We ran rev-vdW-DF2 on the band of the bend of OH bonded to Si (mixed with the Si-O stretch of OH bonded to Si; motion of the slab's own bonds; the higher in wavenumber of 2 such; one mode per cell) at the reacting site before the step O-SiMe3* + [AlMe2(OiPr)]2 → O-Al2Me3(OiPr)2* + SiMe4 (earlier: SiMe3(NMe2) binds at O-H and loses NMe2 as HNMe2) on α-cristobalite SiO2(101) with 4.9 single silanols per nm² (1.6 nm² cell) (remark: such values missed their lab check in r2SCAN+rVV10) and found that its ν̃_harm is 951 cm⁻¹.